Compound  Symmetry  Theory  Debye temperature from elastic constants [K]
SrO3  Aea2  r2SCAN  307.7